BaLaAl (Imm2)
functional: DFT-r2SCAN
formation energy per atom: -0.23 eV/atom

Co₂ZnGe (Fm3̄m)
functional: DFT-r2SCAN
formation energy per atom: -0.03 eV/atom

CeRhSn₂ (Cmcm)
functional: DFT-r2SCAN
formation energy per atom: -0.79 eV/atom

K₂NaBrF₂ (P4/mmm)
functional: DFT-r2SCAN
formation energy per atom: -2.59 eV/atom

YRh4CuSn2 (R-3m)
functional: DFT-r2SCAN
formation energy per atom: -0.57 eV/atom

La₂Au₃Al₄Ge (P4̄m2)
functional: DFT-r2SCAN
formation energy per atom: -0.79 eV/atom

Sr₂Ga₃Ge (Fmmm)
functional: DFT-r2SCAN
formation energy per atom: -0.65 eV/atom

Rh₂IrPt₂ (Immm)
functional: DFT-r2SCAN
formation energy per atom: -0.02 eV/atom